1. non-crystalline In–Ga–Zn oxide with [In]:[Ga]:[Zn] = 1:4:1, O atom (neighbours Zn at 1.84 Å (which has 4 O), Ga at 1.92 Å (5 O), Ga at 1.93 Å (5 O); 2.4 Å from the defect) at interstitial H (charge -1; as H on metal; nearest metals Ga at 1.6 Å, Ga at 2.5 Å, In at 2.7 Å, Ga at 2.9 Å and Ga at 3.4 Å): LAK on r2SCAN geometries (remark: such values missed their lab check; a learned potential made the glass; usually not the lowest form at this charge) ¹⁷O quadrupole coupling constant (C_Q) 5.01 MHz, asymmetry parameter η of the electric field gradient tensor 0.23
2. gaseous IrHF5: ωB97M-V//PBE0-D3(BJ) ground-state 2S+1 4